| Compound | Symmetry | System | Method | Remark | Result |
|---|---|---|---|---|---|
| the second transition state in the aqueous cleavage of the Ga-P bond of Ga(OH)2(H2O)-PH2 (a cluster model of GaP) by water | - | 3 further explicit waters, in pure water, hydrolysis; at this point: Ga-P breaks | ωB97M-V/SMD//B3LYP-D4 | - | Wiberg bond index of the Ga–P bond to the leaving group 0.30; IAO atomic charge at the Ga centre 1.26 e; IAO charge on the leaving P 0.17 e |
| Sn single atom + V_S(top) + V_S(bottom), same column, in free-standing 1H-TaS₂ monolayer | - | - | rev-vdW-DF2 | not checked against measurements | penetration barrier through the sheet from the landing site 2.15 eV |
| amorphous 1:3:2 indium-gallium-zinc oxide | - | O atom (neighbours Ga at 1.88 Å (which has 3 O), Ga at 1.96 Å (4 O), In at 2.24 Å (6 O), In at 2.43 Å (6 O); 2.19 Å from the defect) at an O vacancy holding one H (charge +1; as H on metal; the missing O was bonded to 2 Ga and 1 Zn; nearest metals Ga at 1.7 Å, Zn at 1.9 Å, Ga at 2.1 Å, Ga at 2.9 Å and In at 3.5 Å) | r2SCAN meta-GGA | not checked against measurements; a learned potential made the glass; without the cell's charged background, about 0.2 eV higher per unit of positive charge; with the core hole its sign may differ | initial-state O 1s binding energy relative to the average for oxygen in the defect-free film 0.66 eV; defect-induced initial-state shift in the O 1s binding energy of the same atom 0.47 eV |
| m-HfO₂ | - | Y substituting for Hf, q = -1, defect density 1×10²⁰ cm⁻³, without phonon-carrier scattering, orientational average | r2SCAN + T-matrix and Boltzmann transport | this method missed its lab check on dopants that give free carriers; the defect's scattering is probably a little low; the host's anharmonic force constants fit less well than usual | κ_lat at room temperature with the defect modeled as a pure force-constant perturbation 12.5 W/m·K |
| gaseous RuMeCl2⁺ | - | triplet, cation of: dichloro(methyl)ruthenium | ωB97X-D3(BJ) | a ground state's spin is unsure | ZPVE 1.048 eV; harmonic wavenumber of the lowest-frequency vibration 96 1/cm; highest harmonic frequency 3215 1/cm |
| low-cristobalite SiO₂(101) carrying 4.9 single silanol (≡Si–OH) sites per nm² | - | etch step (*O)GeF3 + HF(g) → *OH + GeF4(g) (HF breaking the last Ge-O back bond; once the site has reacted with 2 HF; Ge in place of the reacting Si atom; the site also has a dative bond to *OH), simulation cell of 1.63 nm² | RPBE//r2SCAN+rVV10 | not checked against measurements; the reference surface relaxed to a lower form | initial-state adsorption energy Ead (negative for binding) -0.24 eV; reaction energy ΔEr (free reactants → free products) -0.50 eV; reaction energy E_rxn (separated reactants to separated products, best of the sites sampled) -0.51 eV |
| Si(111), with one H on each top Si atom | - | ordered monolayer of the alkene C6H12 (Si-H* + R-CH=CH2 → Si-CH2CH2R*, R = butyl), 3.13 molecules per nm², 2 per cell | rev-vdW-DF2 | not checked against measurements | SAM formation energy per molecule vs the unfunctionalized surface and gas-phase precursor (negative if exothermic) -1.65 eV; area-normalised energy of reaction between the uncoated substrate and the vapour (negative when exothermic) -5.2 eV/nm² |
| a-In-Ga-O (cation ratio In:Ga = 1:1) | - | O atom (of a hydroxyl; neighbours In at 2.18 Å (which has 6 O), In at 2.22 Å (6 O), In at 2.38 Å (7 O); H at 0.980 Å; 0.98 Å from the defect) at interstitial H (charge +1; as a hydroxyl; nearest metals In at 2.6 Å, In at 2.7 Å, In at 2.7 Å, In at 3.0 Å and Ga at 3.0 Å), 1 eV smearing, energy calibration from the experimental ZnO peak position | LAK with a full core hole on r2SCAN geometries | not checked against measurements; a learned potential made the glass; includes a lasting rearrangement of the glass | O K-edge XAS peak cross-section (1st of 2 peaks) 1.38 Mb; oxygen K-edge photoabsorption cross section at peak 2 of 2 1.00 Mb |
| Ta | Im-3m | (7 7 -2) surface, unreconstructed, vicinal to (110) | r2SCAN+rVV10 on rescaled PBEsol geometries | not checked against measurements | surface energy 3.04 J m⁻² |
| bare Ru(0001) surface | - | tetrakis(dimethylamido)hafnium adsorbed on a full inhibitor layer of 1-hexyne (bound by BuCCH → C6H9* + ½ H2; 6.3 per nm²), less one molecule per cell,, A = 1.57 nm², P = 10 Pa | transition-state theory on optB88-vdW//r2SCAN+rVV10 | not checked against measurements; with estimated vibrations | base-10 logarithm of the equilibrium fractional coverage of the intact adsorbate at 250 °C, without reactions -8.5 |
| otherwise H-covered 4H-SiC(0001) with bilayer steps | - | reaction SiCl2(g) → SiCl2* (addition to dangling bonds; the Si atom bridges the two sites) at an atom of a step's edge and a top atom bonded to it (bare C and bare Si), 2.62 nm² cell | r2SCAN+rVV10 | - | Si-C bond length of the newly formed bond in the product 1.90 Å; product-state bond length of the newly formed Si–Si bond 2.26 Å |
| aqueous reaction H15FSi10 (SMILES F[SiH]1[SiH]2[SiH2][SiH]3[SiH2][SiH]([SiH2]2)[SiH2][SiH]1[SiH2]3) + H2O → H17FOSi10 (SMILES O[SiH](F)[SiH]1[SiH2][SiH]2[SiH2][SiH2][SiH2][SiH]([SiH2]2)[SiH2]1) | - | pure water as a continuum only, non-dissociated solutes at 1 mol/L | r2SCAN-D4/SMD//B3LYP-D4 | checked against only a few measurements | G(products) − G(reactants) at 25 °C -54.9 kJ mol⁻¹ |
| amorphous 2:1:1 indium-gallium-zinc oxide | - | O atom (bonded to 2 In, 1 Ga and 1 Zn; 2.76 Å from the defect) at interstitial H (charge -1; as a hydroxyl; nearest metals In at 2.5 Å, Zn at 2.5 Å, In at 2.6 Å, In at 2.6 Å and Zn at 2.7 Å) | r2SCAN meta-GGA | such values missed their lab check; a learned potential made the glass; metals trap two of the electrons, and in HSE06 such forms are almost never as stable as charge +1 | ¹⁷O quadrupolar coupling constant C_Q 4.25 MHz; η (EFG) 0.66 |
| GaCl₃ on the clean wurtzite ZnO(101̄0) surface | - | adsorbed as the whole molecule, 0.75 per square nanometre | r2SCAN+rVV10 | - | substrate deformation energy E_def,sub 1.73 eV; E_def(adsorbate) 1.98 eV; interaction energy between the distorted adsorbate and distorted surface -6.82 eV; ΔEc,nl on adsorption (nonlocal dispersion term) -0.48 eV; adsorption-induced change in zero-point energy 0.03 eV; highest adsorbate harmonic frequency 332 1/cm |
| proton bound to O at the 180° domain wall on (100) in tetragonal PbTiO3 | - | a and b fixed to the SrTiO₃ lattice, q = +1, defect site (0.5, 0, 0.5) in the paraelectric reference cell, 65 Å² of wall per defect, wall kept planar as it moves | r2SCAN+rVV10 | not checked against measurements | energy barrier for moving the defect-free domain wall over the same wall area 0.317 eV |
| gas-phase reaction Pt(CO)3(PEt3) → Pt(CO)2(PEt3) + CO | - | - | PBE0-D3(BJ) | not checked against measurements | bond strength as the dissociation enthalpy at T = 298 K 81.4 kJ mol⁻¹; reaction entropy ΔSr (298 K, 1 bar) 168 J/(mol K) |
| gas-phase reaction WH6 → WH5 + H | - | - | a collision-limit estimate on CCSD(T)//PBE0-D3(BJ) | not checked against measurements | upper limit of log10 k∞ (k∞ in s⁻¹) at 200 °C -12.7; upper limit of log10 k∞ (k∞ in s⁻¹) at 300 °C -7.4; upper limit of log10 k∞ (k∞ in s⁻¹) at 400 °C -3.7 |
| AlBr₂(ads) → AlBr(ads) + Br(ads) on the Mo(111) surface | - | - | RPBE//rev-vdW-DF2 | this method puts whole depositions too far uphill | reaction energy with each species adsorbed separately -0.39 eV |
| F impurity at the Σ5 (310)[001] symmetric tilt grain boundary in face-centered cubic Ir | - | 0.94 nm² per solute atom | DFT (PBEsol) | only its sign in r2SCAN was checked against measurements; a lower, rearranged form isn't counted | change in ideal work of separation per segregant atom, Rice-Wang thermodynamic model, segregant remaining at its as-fractured site (negative if embrittling) -2.37 eV |
| corundum (Al₂O₃) | - | complex formed by the H interstitial and N substituting for O, charge +1, spin 1/2, about C1 symmetry, nucleus: Al with 5 O at 1.83 to 1.94 Å, 1 N at 1.93 Å and 1 H at 2.06 Å, 1.93 Å from the atom with the most spin | PBEsol on HSE06 geometries | - | ²⁷Al nuclear quadrupole coupling constant (NQCC) -4.76 MHz; integrated spin magnetization in the atom's Voronoi volume 0.000 electrons |
| amorphous In-Ga-Zn oxide (In:Ga:Zn = 1:2:1) | - | O atom (bonded to 2 In and 1 Ga; 2.96 Å from the defect) at interstitial H (charge -1; as a hydroxyl; nearest metals In at 2.5 Å, In at 2.6 Å, In at 2.6 Å, Ga at 2.9 Å and In at 3.0 Å) | HSE06 on r2SCAN geometries | such values missed their lab check; a learned potential made the glass; it may ionize in a larger cell; metals trap two of the electrons, and in HSE06 such forms are almost never as stable as charge +1; includes a lasting rearrangement of the glass; the sign means little, as η is near 1 | ¹⁷O quadrupolar coupling constant C_Q 4.47 MHz |
| an isolated pair of neutral He and Si atoms | - | lowest electronic state found, relative to the separate atoms | scalar-relativistic CCSD(T) | not checked against measurements | pair potential V(r) at r = 0.6 Å 66.65 eV; pair potential V(r) at r = 0.7 Å 39.59 eV; pair potential V(r) at r = 0.8 Å 23.73 eV; pair potential V(r) at r = 0.9 Å 14.40 eV; pair potential V(r) at r = 1 Å 8.899 eV; pair potential V(r) at r = 1.1 Å 5.641 eV |
| (Y, V) co-doped TiO₂ in the α-PbO₂ structure (1 Y and 1 V on Ti sites per 8 f.u.) | - | stress-free, lowest-energy arrangement identified | DFT-LDA | the same calculation in r2SCAN+rVV10 missed its lab check; functionals give different forms of the rutile cell; the α-PbO2-type cell is partly reconstructed; these methods wrongly put other TiO2 phases below rutile; the α-PbO2-type cell's phonons weren't tested | total energy with respect to the rutile phase -83.6 meV per formula unit |
| amorphous In-Ga-Zn oxide (In:Ga:Zn = 1:1:4) | - | O atom (bonded to 4 Zn; 2.64 Å from the defect) at interstitial H (charge -1; as H on metal; nearest metals Zn at 1.7 Å, Zn at 1.8 Å, Zn at 2.4 Å, Zn at 2.6 Å and Zn at 2.6 Å) | HSE06 on r2SCAN geometries | such values missed their lab check; a learned potential made the glass; usually not the lowest form at this charge | ¹⁷O quadrupolar coupling constant C_Q 3.12 MHz |
| intermediate of the gas-phase ligand exchange Rh(Me-amd)(CO)2 + AlH3 → RhH(CO)2 + AlH2(Me-amd) | - | singlet, with both the old and the new bonds; Me-amd: N,N'-dimethylacetamidinate | r2SCAN-D4//ωB97X-D3(BJ) | not checked against measurements | ΔH_298 with respect to the isolated reactants -209.9 kJ mol⁻¹ |
| sulfur on Ru sites in the RuAl(110) / N-terminated TiN(111) coincidence interface | - | 1.64 nm² of interface per solute atom, surface cell ratio 13:21, relative rotation 11.3°, residual TiN strain 1.7% / -1.2% | r2SCAN meta-GGA | not checked against measurements; an idealized interface, with no sites tried inside the TiN; the host has moments that may be an artifact | ΔEFS of a substitutional solute, bulk RuAl site to RuAl fracture surface (negative if bound) -2.83 eV |
| bare W(110) surface | - | reaction Mo(cht)(CO)3 → C10H7MoO3* + H* (by C-H scission; Mo(cht)(CO)3 = tricarbonyl(cycloheptatriene)molybdenum) at a full inhibitor layer of 3-hexyne (bound by hexyne → C6H9* + ½ H2; 3.4 per nm²), A = 1.48 nm² per cell | r2SCAN+rVV10 | - | transition-state Bader charge of the reacting C atom -0.31 e; transition-state Bader charge of the reacting H atom -0.16 e |
| transfer of one oxygen atom from adsorbed MoOCl to the Mo/N-terminated β-Mo₂N(001) surface to leave adsorbed MoCl | - | - | rev-vdW-DF2 | this method puts whole depositions too far uphill | reaction energy with each species adsorbed separately 1.27 eV |
| C | Fd-3m | As on C's site next to O on C's site, charge +1 | r2SCAN meta-GGA | such values missed their lab check | initial-state EB(defective) − EB(pristine) for C 1s, averaged over 2 atoms 1.9 Å from the defect center 2.71 eV; ΔEB(C 1s) w.r.t. perfect bulk (initial-state approx., 1 atom, 2.0 Å from defect center) -0.14 eV; ΔEB(C 1s) w.r.t. perfect bulk (initial-state approx., 1 atom, 2.1 Å from defect center) 0.50 eV; initial-state EB(defective) − EB(pristine) for C 1s, averaged over 2 atoms 2.4 Å from the defect center 0.62 eV; initial-state C 1s core-level binding energy shift relative to the pristine crystal, averaged over 2 atoms at 2.5 Å from the defect center (lower value of 2 inequivalent site types at that distance) 0.82 eV; mean C 1s BE shift vs. defect-free bulk in the initial-state approximation (2 atoms 2.5 Å from the defect centre, higher-valued of 2 groups at this distance) 1.35 eV |
| gas-phase dissociative electron attachment e⁻ + c-C3F6O → C2F3O⁻ (SMILES F[C]1OC1(F)F) + CF3 | - | parent molecule: hexafluoropropylene oxide | B2GP-PLYP-D3(BJ)//ωB97X-D3(BJ) | not checked against measurements | thermochemical threshold at 0 K 1.73 eV |
| aqueous equilibrium [WO4]²⁻ + H3PO4 + H2O ⇌ [WO2(HPO4)(OH)2(H2O)]²⁻ | - | ligand, in any protonation state: phosphate | PBE0-D3(BJ)/SMD//B3LYP-D4 with 12 explicit outer waters | not checked against measurements, and ωB97M-V/SMD's mean absolute error on binding constants is 1.8 log units | common logarithm of the reaction equilibrium constant at 25 °C 1.6 |
| a free-standing (001) film of 6 cation layers cut from non-polar orthorhombic (Pbcn) Hf0.5Zr0.5O2 | - | indexed on a 5.0 × 5.7 × 5.2 Å cell, Hf and Zr in alternate planes, bare | r2SCAN+rVV10 | not checked against measurements; the k-mesh can miss a band edge | E_vac − E_VBM averaged over both surfaces 6.85 eV; mean of the top- and bottom-surface EAs 2.75 eV; theoretical Eg (counting any surface states) 4.10 eV |